Simulation summary

At the r2SCAN level, an In atom (bonded to 6 O; 2.57 Å from the defect) at an O vacancy holding one H (charge -1; as H on metal; the missing O was bonded to 2 In and 1 Ga; nearest metals Zn at 1.7 Å, In at 2.0 Å, In at 2.5 Å, Zn at 3.0 Å and Ga at 3.5 Å) in amorphous InGaZnO4 (cooled at 270 K/ps) (remark: such values missed their lab check, which had only other elements; a learned potential made the glass; it may ionize in a larger cell; metals trap two of the electrons, and in HSE06 such forms are almost never as stable as charge +1; the sign means little, as η is near 1) shows a ¹¹⁵In C_Q of -305 MHz and an EFG tensor asymmetry of 0.99.